Relaxed structures from a DFT study of these cases:
- an As vacancy with added F near the interface of Al2O3 on cation-terminated In0.5Ga0.5As(001)
- an As vacancy near the interface of Al2O3 on cation-terminated In0.5Ga0.5As(001)

They can include metastable forms and reference structures, such as a clean host or a free molecule. Learned potentials proposed many of the starting structures, and made any amorphous part.

A periodic cell (Al58As47FGa28H2In28O98), relaxed in r2SCAN:
262
Lattice="11.849 0 0 0 11.7451 0 0.4268 0.5867 31.418" pbc="T T T"
In 6.545 5.654 0.026
In 0.488 0.126 0.072
Ga 9.112 3.153 0.1
O 7.902 10.618 0.136
Ga 2.682 3.337 0.251
In 11.447 6.641 0.284
In 6.16 0.091 0.461
Ga 2.942 9.199 0.869
Ga 9.003 9.305 0.862
As 4.406 4.779 1.528
As 7.672 1.845 1.671
As 10.278 4.739 1.665
As 1.705 1.697 1.837
As 1.574 7.51 1.848
As 7.56 7.5 1.755
As 10.576 10.815 1.896
As 4.45 10.668 2.018
In 0.085 3.264 3.131
In 5.959 3.32 3.094
Ga 9.059 0.414 3.239
Ga 3.14 6.131 3.205
Ga 8.917 6.114 3.256
In 6.037 9.007 3.295
In 0.129 9.175 3.34
Ga 3.04 0.395 3.411
As 1.724 4.689 4.643
As 7.677 10.588 4.631
As 4.492 1.855 4.731
As 10.345 1.893 4.732
As 7.554 4.682 4.72
As 10.348 7.615 4.676
As 4.373 7.644 4.753
As 1.714 10.621 4.834
In 6.083 0.309 6.133
In 0.138 6.179 6.139
Ga 9.022 9.129 6.123
In 0.085 0.407 6.22
Ga 3.075 3.285 6.171
Ga 8.969 3.289 6.211
In 6.014 6.196 6.209
Ga 3.065 9.139 6.248
As 7.681 7.675 7.612
As 4.457 10.639 7.637
As 10.347 10.605 7.624
As 7.629 1.789 7.658
As 1.686 1.904 7.687
As 4.402 4.732 7.674
As 10.378 4.742 7.656
As 1.695 7.649 7.667
In 6.099 9.167 9.043
Ga 9.012 0.333 9.108
Ga 3.067 0.392 9.063
In 6.03 3.274 9.118
Ga 9.049 6.223 9.123
In 11.916 9.118 9.103
Ga 3.039 6.181 9.152
In 0.127 3.387 9.251
As 4.559 7.619 10.467
As 1.682 10.66 10.476
As 4.4 1.839 10.581
As 10.385 1.776 10.598
As 7.656 4.746 10.568
As 7.63 10.624 10.569
As 10.404 7.643 10.654
As 1.615 4.961 10.794
Ga 3.21 9.206 11.702
In 6.049 0.378 12.017
Ga 2.975 3.297 12.007
Ga 9.024 3.279 12.028
Ga 8.982 9.127 12.007
In 11.933 0.257 12.092
In 6.102 6.224 12.082
In 0.186 6.595 12.534
F 2.202 8.018 12.705
As 4.428 10.54 13.327
As 1.669 1.816 13.492
As 7.664 1.826 13.493
As 4.446 4.685 13.467
As 10.396 4.692 13.546
As 10.347 10.466 13.536
As 7.721 7.612 13.591
In 11.821 8.569 14.747
Ga 3.017 11.939 14.749
In 6.014 9.143 14.839
Ga 9.013 0.279 14.902
In 5.951 3.137 15.008
In 11.905 3.193 15.069
Ga 9.014 6.005 15.107
Ga 3.314 5.838 15.246
As 1.477 10.515 16.035
As 4.465 1.406 16.316
As 7.457 10.757 16.302
As 4.522 7.608 16.392
As 10.374 1.573 16.508
As 7.603 4.492 16.536
As 1.714 4.643 16.559
As 10.345 7.409 16.706
Ga 2.822 9.039 17.363
Ga 8.745 9.1 17.499
Ga 3.066 2.825 17.65
In 6.435 6.417 17.808
In 0.431 0.384 17.967
Ga 8.871 2.801 18.014
O 1.525 7.95 18.166
In 6.079 0.374 18.277
In 0.397 6.191 18.327
O 7.354 8.156 18.387
O 1.61 2.039 18.585
O 7.85 1.472 18.925
O 4.342 3.298 18.937
H 9.625 3.704 19.026
O 2.768 10.037 19.041
O 8.731 10.152 19.123
O 3.398 5.999 19.494
O 4.328 0.685 19.587
Al 1.352 8.965 19.577
O 0.727 4.589 19.749
O 5.704 10.226 19.662
Al 4.594 4.807 19.778
O 6.088 5.799 19.795
Al 7.205 9.285 19.76
O 11.498 9.303 19.824
O 11.659 11.732 19.921
Al 1.153 2.914 20.056
Al 10.19 10.616 20.116
Al 4.018 10.77 20.116
O 11.798 6.929 20.474
Al 4.387 2.221 20.577
Al 8.026 1.452 20.746
O 11.473 2.472 20.818
O 6.287 2.181 20.896
O 2.288 8.305 20.927
Al 3.118 6.792 20.974
O 9.59 0.467 21.105
O 2.608 2.91 21.074
Al 0.481 5.476 21.241
O 7.205 8.195 21.194
Al 11.017 8.317 21.335
O 4.767 3.999 21.37
Al 6.215 6.694 21.358
O 9.605 9.518 21.406
O 8.582 3.074 21.499
Al 11.445 0.809 21.605
O 3.192 10.603 21.773
Al 10.311 3.26 21.945
Al 6.727 3.669 21.906
O 7.362 11.904 21.919
O 2.145 5.64 21.973
O 4.566 6.912 21.975
O 4.32 1.172 22.17
O 10.979 4.885 22.227
O 1.263 0.906 22.376
Al 3.088 4.059 22.427
O 6.946 5.42 22.358
O 9.91 7.369 22.468
Al 8.51 8.536 22.493
O 0.357 9.028 22.513
Al 2.173 9.227 22.453
Al 6.002 1.066 22.611
Al 9.001 11.476 22.804
Al 2.883 12.081 22.816
O 10.885 11.42 23.01
O 11.027 2.313 23.261
O 6.537 2.677 23.356
Al 10.302 6.006 23.484
O 1.624 3.731 23.599
O 2.898 8.083 23.623
O 4.177 4.735 23.689
O 8.572 9.947 23.666
Al 1.051 2.043 23.782
Al 3.825 6.543 23.791
O 7.62 7.672 23.831
Al 11.826 10.207 23.807
O 8.859 1.148 23.949
Al 7.294 5.971 24.042
O 1.815 10.319 24.051
O 8.97 5.159 24.238
O 2.813 1.269 24.352
O 11.772 6.342 24.438
O 6.192 12.188 24.377
Al 7.352 1.761 24.6
Al 1.203 5.088 24.726
O 5.296 6.793 24.727
Al 10.33 1.67 24.906
Al 8.192 8.926 25.096
Al 2.421 8.966 25.087
O 12.109 1.432 25.232
Al 5.053 4.644 25.24
O 6.815 4.773 25.25
O 2.65 5.926 25.245
O 11.041 9.544 25.232
O 6.371 9.531 25.389
O 9.489 7.554 25.555
Al 8.553 4.131 25.716
Al 11.42 7.755 25.702
O 10.255 3.349 25.793
Al 3.71 1.451 25.877
Al 5.413 8.144 25.886
Al 6.097 11.212 25.859
O 4.64 3.018 25.965
O 7.85 2.507 26.063
O 1.262 8.303 26.207
O 3.745 8.742 26.21
O 1.054 4.29 26.31
O 9.766 12.234 26.278
O 4.591 11.796 26.54
O 8.607 9.692 26.692
Al 10.303 10.497 26.695
Al 0.759 1.038 26.84
O 4.548 5.354 26.906
Al 2.636 5.097 27.02
O 2.413 1.481 27.122
Al 11.438 3.658 27.098
Al 9.39 6.646 27.062
O 11.155 6.559 27.057
O 6.583 7.464 27.082
O 12.116 11.163 27.064
O 6.967 12.041 27.21
O 8.734 5.038 27.258
Al 8.477 1.272 27.375
Al 2.616 8.089 27.597
Al 4.874 3.657 27.737
O 11.569 2.059 27.874
O 1.933 6.446 27.981
Al 7.639 8.835 28.035
Al 5.61 6.328 28.133
O 3.12 3.802 28.21
O 10.83 9.448 28.213
O 4.177 7.556 28.415
O 6.061 9.71 28.434
Al 5.433 12.095 28.359
O 4.933 2.085 28.471
O 8.797 2.664 28.54
O 6.278 4.612 28.483
Al 12.123 6.204 28.458
O 8.875 7.463 28.471
Al 12.225 10.407 28.623
Al 8.022 4.219 28.728
O 11.768 4.491 28.692
O 1.972 9.515 28.694
Al 3.099 1.946 28.755
O 9.257 12.05 28.828
O 3.725 11.895 29.144
Al 10.591 1.396 29.24
Al 5.203 8.566 29.433
Al 9.999 8.477 29.466
O 8.44 9.502 29.524
O 6.201 7.119 29.747
O 11.444 7.186 29.689
O 11.775 11.765 29.727
Al 3.034 10.47 29.767
Al 8.092 11.162 29.796
O 6.532 12.022 29.84
O 1.741 2.132 29.923
Al 0.659 3.539 30.027
O 8.342 4.761 30.438
O 10.909 2.678 30.572
O 4.195 9.384 30.592
H 4.154 3.288 30.697
O 1.507 4.662 31.069
O 10.476 8.838 31.18
O 2.156 10.789 31.255

A periodic cell (Al58As47FGa28H2In28O98, charge +1, net moment 1 μB), relaxed in r2SCAN:
262
Lattice="11.849 0 0 0 11.7451 0 0.4268 0.5867 31.418" pbc="T T T"
In 0.482 0.121 0.05
In 6.552 5.635 0.012
Ga 9.121 3.143 0.099
O 7.897 10.605 0.131
Ga 2.678 3.324 0.233
In 11.455 6.621 0.272
In 6.157 0.081 0.448
Ga 9.002 9.292 0.845
Ga 2.937 9.191 0.859
As 4.404 4.764 1.514
As 7.669 1.831 1.66
As 10.279 4.732 1.663
As 7.558 7.485 1.74
As 1.702 1.684 1.822
As 1.569 7.498 1.837
As 10.571 10.805 1.882
As 4.448 10.659 2.008
In 0.08 3.245 3.109
In 5.951 3.3 3.071
Ga 9.049 0.397 3.218
Ga 3.134 6.117 3.177
Ga 8.907 6.101 3.238
In 6.032 8.991 3.268
In 0.112 9.154 3.316
Ga 3.035 0.385 3.391
As 1.718 4.673 4.623
As 7.664 10.573 4.617
As 4.487 1.84 4.72
As 10.335 1.879 4.712
As 7.546 4.661 4.699
As 4.362 7.632 4.725
As 10.322 7.609 4.669
As 1.707 10.6 4.802
In 6.075 0.29 6.115
Ga 3.069 3.274 6.144
In 0.116 6.155 6.096
Ga 8.991 9.118 6.116
In 11.916 0.373 6.17
Ga 8.954 3.266 6.183
In 5.995 6.174 6.16
Ga 3.062 9.131 6.208
As 7.619 1.77 7.644
As 1.681 1.859 7.635
As 10.356 4.73 7.624
As 1.678 7.64 7.616
As 7.617 7.662 7.599
As 4.449 10.612 7.626
As 10.329 10.597 7.608
As 4.407 4.717 7.655
Ga 3.078 0.385 9.026
In 11.911 9.101 9.048
Ga 8.991 0.312 9.094
In 6.026 3.251 9.105
Ga 3.029 6.191 9.068
Ga 8.985 6.196 9.06
In 6.048 9.139 9.074
In 11.945 3.314 9.16
As 4.47 7.58 10.542
As 1.634 10.671 10.457
As 4.41 1.798 10.57
As 10.361 1.77 10.58
As 7.637 4.741 10.555
As 10.323 7.661 10.558
As 7.618 10.596 10.57
As 1.689 4.834 10.655
Ga 3.313 9.394 11.599
In 6.068 0.373 12.026
Ga 3.055 3.283 12.02
Ga 8.999 3.267 12.017
Ga 8.944 9.094 12.019
In 11.942 0.318 12.092
In 6.079 6.159 12.117
In 11.821 6.201 12.113
As 4.421 10.536 13.38
As 1.663 1.87 13.49
As 7.645 1.853 13.512
As 4.426 4.686 13.511
F 0.671 7.75 13.462
As 10.31 10.525 13.473
As 10.357 4.653 13.606
As 7.683 7.617 13.586
Ga 3.046 0.297 14.739
Ga 8.997 0.314 14.898
In 6.005 9.123 14.921
In 5.955 3.2 15.039
Ga 3.032 6.131 14.967
Ga 9.006 6.077 15.106
In 11.684 8.982 15.066
In 11.944 3.226 15.158
As 1.615 10.627 16.137
As 4.504 1.434 16.333
As 7.474 10.774 16.304
As 4.516 7.554 16.397
As 10.382 1.572 16.511
As 7.644 4.532 16.548
As 1.809 4.674 16.527
As 10.394 7.4 16.72
Ga 2.925 9.048 17.411
Ga 8.777 9.118 17.501
Ga 3.086 2.853 17.658
In 6.443 6.444 17.82
In 0.439 0.433 18.013
Ga 8.896 2.812 18.028
O 1.541 8.014 18.145
In 6.107 0.379 18.305
In 0.615 6.157 18.363
O 7.411 8.165 18.397
O 1.635 2.064 18.602
O 7.872 1.487 18.931
O 4.357 3.319 18.944
H 9.664 3.711 19.029
O 2.822 10.046 19.067
O 8.765 10.179 19.113
O 3.354 6.005 19.51
O 4.358 0.699 19.593
Al 1.375 8.998 19.585
O 5.75 10.248 19.665
O 0.761 4.583 19.793
Al 4.582 4.831 19.788
O 6.067 5.833 19.794
Al 7.25 9.298 19.77
O 11.518 9.316 19.821
O 11.686 11.743 19.949
Al 1.178 2.91 20.089
Al 10.213 10.63 20.13
Al 4.061 10.787 20.144
O 11.842 6.933 20.47
Al 4.41 2.237 20.587
Al 8.043 1.464 20.757
O 11.483 2.478 20.821
O 6.305 2.196 20.898
O 2.302 8.322 20.932
Al 3.119 6.806 21.002
O 9.604 0.473 21.115
O 2.635 2.907 21.095
O 7.221 8.203 21.196
Al 0.494 5.486 21.271
Al 11.039 8.318 21.328
O 4.779 4.016 21.373
Al 6.224 6.708 21.367
O 9.616 9.513 21.394
O 8.598 3.085 21.503
Al 11.451 0.829 21.641
O 3.222 10.609 21.789
Al 6.741 3.679 21.914
O 7.374 11.912 21.921
Al 10.324 3.269 21.951
O 2.159 5.651 22.004
O 4.576 6.918 21.982
O 4.34 1.176 22.172
O 10.989 4.891 22.243
O 1.28 0.909 22.385
Al 3.104 4.063 22.443
O 6.957 5.429 22.358
O 9.932 7.372 22.462
Al 8.53 8.537 22.494
O 0.37 9.039 22.511
Al 2.188 9.238 22.464
Al 6.017 1.071 22.622
Al 9.008 11.484 22.815
Al 2.904 12.089 22.822
O 10.891 11.421 23.025
O 11.043 2.296 23.25
O 6.55 2.684 23.362
Al 10.309 6.017 23.497
O 1.635 3.732 23.606
O 2.912 8.086 23.627
O 4.194 4.734 23.7
O 8.587 9.949 23.664
Al 1.075 2.043 23.795
Al 3.835 6.543 23.806
O 7.638 7.674 23.828
Al 11.837 10.206 23.812
O 8.864 1.159 23.954
Al 7.297 5.978 24.048
O 1.825 10.321 24.057
O 8.977 5.163 24.239
O 2.83 1.275 24.357
O 11.787 6.348 24.439
O 6.202 12.192 24.382
Al 7.358 1.769 24.613
Al 1.216 5.094 24.73
O 5.318 6.796 24.726
Al 10.344 1.665 24.904
Al 8.205 8.926 25.095
Al 2.435 8.969 25.093
O 12.122 1.434 25.236
Al 5.07 4.631 25.246
O 11.052 9.54 25.235
O 6.83 4.769 25.253
O 2.664 5.929 25.251
O 6.385 9.53 25.388
O 9.503 7.548 25.55
Al 8.567 4.129 25.712
Al 11.435 7.756 25.704
O 10.268 3.346 25.781
Al 3.722 1.447 25.885
Al 5.427 8.144 25.888
Al 6.105 11.208 25.858
O 4.659 3.009 25.97
O 7.859 2.509 26.079
O 1.277 8.303 26.21
O 3.76 8.742 26.213
O 1.067 4.291 26.312
O 9.777 12.229 26.273
O 4.599 11.788 26.543
O 8.619 9.686 26.694
Al 10.314 10.492 26.698
Al 0.767 1.036 26.847
O 4.564 5.346 26.907
Al 2.65 5.095 27.023
O 2.422 1.479 27.125
Al 11.448 3.657 27.09
Al 9.404 6.639 27.057
O 11.169 6.557 27.054
O 6.597 7.46 27.082
O 12.123 11.162 27.064
O 6.973 12.037 27.207
O 8.757 5.026 27.258
Al 8.487 1.257 27.369
Al 2.627 8.086 27.598
Al 4.89 3.65 27.741
O 11.578 2.062 27.874
O 1.946 6.442 27.985
Al 7.652 8.824 28.034
Al 5.626 6.321 28.129
O 3.135 3.8 28.214
O 10.841 9.443 28.215
O 4.19 7.551 28.412
O 6.077 9.703 28.439
Al 5.437 12.09 28.354
O 4.944 2.08 28.476
O 8.847 2.648 28.549
O 6.301 4.601 28.48
Al 12.136 6.199 28.452
O 8.887 7.452 28.468
Al 12.228 10.409 28.625
Al 8.047 4.204 28.723
O 11.772 4.489 28.687
O 1.977 9.513 28.693
Al 3.109 1.944 28.757
O 9.255 12.031 28.818
O 3.732 11.893 29.147
Al 10.561 1.418 29.224
Al 5.213 8.559 29.432
Al 10.01 8.466 29.462
O 8.45 9.485 29.529
O 6.209 7.109 29.745
O 11.453 7.176 29.684
O 11.763 11.773 29.72
Al 3.04 10.465 29.761
Al 8.091 11.145 29.787
O 6.536 12.016 29.834
O 1.751 2.134 29.925
Al 0.66 3.535 30.019
O 8.352 4.746 30.437
O 10.913 2.678 30.577
O 4.199 9.377 30.59
H 4.162 3.277 30.694
O 1.503 4.658 31.068
O 10.483 8.82 31.181
O 2.155 10.783 31.248

A periodic cell (Al58As47FGa28H2In28O98, charge +2), relaxed in r2SCAN:
262
Lattice="11.849 0 0 0 11.7451 0 0.4268 0.5867 31.418" pbc="T T T"
In 0.481 0.12 0.041
In 6.551 5.636 0.005
Ga 9.119 3.145 0.094
O 7.9 10.61 0.128
Ga 2.672 3.326 0.223
In 11.457 6.623 0.268
In 6.159 0.083 0.443
Ga 9.004 9.296 0.84
Ga 2.938 9.192 0.855
As 4.403 4.768 1.508
As 7.668 1.835 1.659
As 10.277 4.736 1.659
As 7.559 7.489 1.733
As 1.701 1.685 1.816
As 1.569 7.5 1.836
As 10.571 10.811 1.88
As 4.447 10.663 2.002
In 0.081 3.25 3.094
In 5.951 3.306 3.06
Ga 9.05 0.404 3.211
Ga 3.138 6.122 3.169
Ga 8.907 6.105 3.229
In 6.033 8.996 3.255
In 0.114 9.161 3.307
Ga 3.037 0.39 3.382
As 1.717 4.678 4.613
As 7.664 10.578 4.611
As 4.487 1.847 4.713
As 10.336 1.888 4.706
As 7.546 4.667 4.694
As 4.365 7.64 4.722
As 10.322 7.616 4.662
As 1.708 10.607 4.797
In 6.077 0.299 6.098
Ga 3.069 3.283 6.128
In 0.118 6.162 6.079
In 6 6.184 6.148
Ga 8.994 9.125 6.102
In 11.918 0.383 6.155
Ga 8.955 3.276 6.173
Ga 3.066 9.14 6.196
As 7.619 1.777 7.637
As 1.681 1.873 7.628
As 4.407 4.726 7.643
As 10.357 4.742 7.62
As 1.683 7.643 7.606
As 7.626 7.668 7.596
As 4.449 10.627 7.619
As 10.329 10.608 7.599
Ga 3.081 0.404 9.008
In 11.918 9.112 9.02
Ga 8.992 0.321 9.078
In 6.026 3.263 9.083
In 11.946 3.326 9.147
Ga 3.031 6.194 9.052
Ga 8.994 6.207 9.055
In 6.053 9.15 9.051
As 1.636 10.684 10.436
As 7.635 4.748 10.548
As 4.471 7.59 10.528
As 4.41 1.82 10.566
As 10.359 1.781 10.572
As 10.338 7.684 10.558
As 7.616 10.606 10.56
As 1.684 4.854 10.659
Ga 3.32 9.414 11.561
In 6.062 0.381 12.006
Ga 3.017 3.273 12.003
Ga 8.998 3.277 12.001
Ga 8.949 9.113 12
In 11.938 0.319 12.066
In 6.107 6.21 12.091
In 11.818 6.22 12.118
As 4.417 10.538 13.364
As 7.656 1.844 13.496
As 1.666 1.851 13.483
As 4.458 4.681 13.475
As 10.315 10.53 13.466
As 10.353 4.66 13.598
F 0.753 7.629 13.612
As 7.713 7.622 13.583
Ga 3.053 0.289 14.736
Ga 9 0.312 14.903
In 6.043 9.153 14.87
In 5.984 3.165 15.037
In 11.929 3.196 15.11
Ga 9.009 6.067 15.11
In 11.666 8.98 15.074
Ga 3.387 5.803 15.305
As 1.605 10.631 16.13
As 4.503 1.427 16.333
As 7.468 10.785 16.313
As 4.559 7.612 16.415
As 10.382 1.575 16.516
As 7.648 4.527 16.549
As 1.74 4.652 16.572
As 10.378 7.4 16.731
Ga 2.894 9.054 17.416
Ga 8.767 9.129 17.513
Ga 3.087 2.824 17.678
In 6.476 6.428 17.846
In 0.426 0.427 18.027
Ga 8.899 2.807 18.045
O 1.526 8.017 18.151
In 6.103 0.387 18.332
In 0.549 6.193 18.406
O 7.392 8.177 18.395
O 1.619 2.068 18.598
O 7.873 1.485 18.935
O 4.355 3.324 18.939
H 9.664 3.724 19.029
O 2.813 10.051 19.064
O 8.754 10.187 19.114
O 3.353 6.009 19.503
O 4.338 0.707 19.584
Al 1.365 9.009 19.594
O 5.742 10.262 19.662
O 0.743 4.588 19.789
Al 4.573 4.83 19.797
O 6.062 5.83 19.8
Al 7.241 9.306 19.782
O 11.505 9.315 19.82
O 11.678 11.745 19.956
Al 1.163 2.914 20.093
Al 10.203 10.637 20.141
Al 4.049 10.795 20.149
O 11.818 6.928 20.473
Al 4.403 2.236 20.6
Al 8.034 1.463 20.769
O 11.467 2.483 20.816
O 6.296 2.195 20.891
O 2.289 8.318 20.929
Al 3.109 6.803 21.001
O 9.595 0.473 21.118
O 2.625 2.91 21.088
O 7.208 8.204 21.196
Al 0.479 5.481 21.282
Al 11.024 8.321 21.335
O 4.768 4.011 21.375
Al 6.215 6.708 21.38
O 9.6 9.509 21.389
O 8.586 3.085 21.504
Al 11.438 0.842 21.663
O 3.209 10.603 21.783
Al 6.732 3.675 21.921
O 7.361 11.906 21.919
Al 10.311 3.272 21.956
O 2.146 5.646 21.995
O 4.564 6.913 21.979
O 4.331 1.161 22.168
O 10.973 4.891 22.251
O 1.275 0.91 22.385
Al 3.089 4.063 22.447
O 6.943 5.425 22.362
O 9.923 7.373 22.463
Al 8.52 8.535 22.499
O 0.362 9.039 22.507
Al 2.18 9.232 22.465
Al 6.005 1.057 22.635
Al 8.997 11.482 22.824
Al 2.891 12.076 22.831
O 10.88 11.414 23.024
O 11.035 2.279 23.238
O 6.535 2.673 23.362
Al 10.291 6.023 23.51
O 1.622 3.733 23.603
O 2.904 8.082 23.625
O 4.184 4.729 23.701
O 8.579 9.947 23.665
Al 1.077 2.04 23.802
Al 3.828 6.54 23.819
O 7.63 7.672 23.826
Al 11.831 10.205 23.815
O 8.852 1.161 23.952
O 1.824 10.323 24.05
Al 7.272 5.979 24.059
O 8.959 5.162 24.24
O 2.824 1.274 24.358
O 11.781 6.349 24.437
O 6.194 12.183 24.385
Al 7.346 1.765 24.62
Al 1.206 5.095 24.734
O 5.322 6.796 24.718
Al 10.334 1.662 24.907
Al 8.199 8.922 25.098
Al 2.432 8.968 25.092
O 12.114 1.432 25.235
Al 5.061 4.608 25.246
O 2.657 5.929 25.248
O 11.046 9.538 25.234
O 6.817 4.757 25.253
O 6.381 9.525 25.386
O 9.498 7.543 25.544
Al 8.558 4.126 25.711
Al 11.431 7.757 25.706
O 10.263 3.345 25.772
Al 3.714 1.436 25.891
Al 5.424 8.14 25.889
Al 6.098 11.199 25.864
O 4.653 2.994 25.971
O 7.854 2.506 26.083
O 1.272 8.304 26.208
O 3.757 8.736 26.209
O 1.062 4.287 26.311
O 9.768 12.226 26.269
O 4.59 11.777 26.545
O 8.614 9.681 26.695
Al 10.307 10.49 26.701
Al 0.757 1.034 26.848
O 4.558 5.338 26.901
Al 2.645 5.09 27.026
O 2.413 1.474 27.127
Al 11.439 3.656 27.088
Al 9.399 6.636 27.055
O 11.164 6.555 27.052
O 6.596 7.452 27.077
O 12.115 11.159 27.062
O 6.965 12.035 27.207
O 8.752 5.022 27.256
Al 8.48 1.252 27.37
Al 2.622 8.083 27.596
Al 4.885 3.644 27.744
O 11.569 2.061 27.872
O 1.94 6.44 27.982
Al 7.647 8.818 28.036
Al 5.622 6.315 28.124
O 3.13 3.795 28.214
O 10.835 9.439 28.214
O 4.187 7.545 28.406
O 6.071 9.699 28.433
Al 5.431 12.084 28.357
O 4.938 2.073 28.477
O 6.296 4.596 28.478
Al 12.129 6.197 28.451
O 8.883 7.448 28.466
O 8.845 2.644 28.551
Al 12.222 10.407 28.624
Al 8.043 4.201 28.722
O 11.765 4.487 28.685
O 1.971 9.509 28.69
Al 3.103 1.939 28.758
O 9.25 12.025 28.812
O 3.725 11.889 29.148
Al 10.551 1.419 29.222
Al 5.207 8.555 29.427
Al 10.006 8.463 29.462
O 8.444 9.479 29.533
O 6.206 7.106 29.739
O 11.447 7.173 29.684
O 11.758 11.773 29.717
Al 3.034 10.46 29.759
Al 8.088 11.141 29.785
O 6.533 12.01 29.833
O 1.747 2.135 29.927
Al 0.653 3.535 30.017
O 8.348 4.746 30.435
O 10.909 2.678 30.577
O 4.194 9.373 30.587
H 4.164 3.287 30.689
O 1.496 4.659 31.067
O 10.486 8.824 31.179
O 2.15 10.78 31.248
